Task: estimate the DFT-r2SCAN result for an In atom (neighbours O at 2.05, 2.09, 2.11, 2.13 and 2.16 Å; nearest metal Zn at 3.07 Å; 2.3 Å from the defect) at an O vacancy (charge +2; the missing O was bonded to 3 In and 1 Ga; nearest metals In at 2.2 Å, In at 2.3 Å, Ga at 2.3 Å, In at 2.7 Å and In at 3.4 Å) in a-InGaZnO4 obtained at a quenching rate of 270 K ps⁻¹ (remark: not checked against measurements; a learned potential made the glass; the structure isn't a minimum in HSE06; without the cell's charged background, about 0.2 eV higher per unit of positive charge; with the core hole its sign may differ).
Answer: In 1s binding energy shift in the initial-state approximation, relative to the In mean in the pristine film 0.14 eV and In 1s BE shift (initial state only, same atom, defective minus pristine) 0.60 eV